Calculated properties

crystal; symmetry; system; functional; remark; result
one Ni interstitial in FSG (SiOF) with 7% F; -; charge -1, Fermi level at mid-gap, mean over cells' lowest sites; PBEsol on r2SCAN geometries; "not checked against measurements; the glass is a bond-switching model"; "solution energy relative to bulk Ni 5.13 eV; solution energy relative to an isolated Ni atom -0.33 eV"
amorphous As2Se3; -; one He atom, at one cell's lowest site, centred 2.98 Å from the nearest atom of the undisturbed glass, closest contact He to Se 3.08 Å; r2SCAN on r2SCAN+rVV10 geometries; "not checked against measurements; a learned potential made the glass"; insertion energy (from the gas phase, negative when bound) 0.06 eV
IrO2 (iridium oxide); #136; Ge on the O site (Ge_O), rich limits set by the pure elements or spontaneous vacancies, ignoring other compounds; PBEsol on r2SCAN geometries; not checked against measurements; "solution energy of Ge under Ir-rich conditions, relative to bulk Ge 4.01 eV; solution energy of Ge under O-rich conditions, relative to bulk Ge 5.33 eV"
Mo interstitial in a-GeSe; -; charge +4, Fermi level at mid-gap, mean over cells' lowest sites; PBEsol on r2SCAN geometries; "not checked against measurements; a learned potential made the glass; charge or spin leaves the guest in some cells"; "solution energy relative to bulk Mo 1.59 eV; solution energy relative to an isolated Mo atom -5.53 eV"
NbC (niobium carbide); #225; Ge at an interstitial site (Ge_i); optB86b-vdW on r2SCAN geometries; "not checked against measurements; it pushes an atom of C off its site"; solution energy of Ge relative to bulk Ge 7.68 eV
an extra Y atom in hydrogenated amorphous silicon carbide (SiC:H) with 42% H; -; charge 0, mean over cells' lowest sites; DD-PBE0 on r2SCAN geometries; "not checked against measurements; the glass is a bond-switching model; charge or spin leaves the guest in some cells"; solution energy relative to an isolated Y atom -3.06 eV
amorphous ZrSiO4 network; -; one N2 molecule, at one cell's lowest site, centred 2.44 Å from the nearest atom of the undisturbed glass, closest contact N to O 2.52 Å; PBE0-D3(BJ) on r2SCAN+rVV10 geometries; "not checked against measurements; a learned potential made the glass; bonds of the glass change"; insertion energy (from the gas phase, negative when bound) 0.23 eV
B interstitial in a-Ru37Ta37N26; -; relaxed from the largest voids, mean over sites; PBEsol on r2SCAN geometries; "not checked against measurements; a learned potential made the glass"; solution energy relative to bulk B 0.06 eV